Computed values

Calculations on a near-interface Si vacancy at SiO<sub>2</sub> on Si(001) (model 3) (Δz = 3.3 Å into Si from interface 2, site with coordination 4 (all Si)) with DFT-HSE06 (remark: one site in one model; one charge is only metastable; a nearby site is lower; a lower state of another sort isn't counted; includes a wider rearrangement of the stack; the defect moves or rebonds away from this site; this method missed its lab check) yield a transition level above valence band of Si (0/-1) of 1.23 eV, a transition level below conduction band of Si (0/-1) of -0.10 eV, a transition level above valence band of amorphous SiO2 (0/-1) of 5.38 eV and a transition level below conduction band of amorphous SiO2 (0/-1) of 2.09 eV.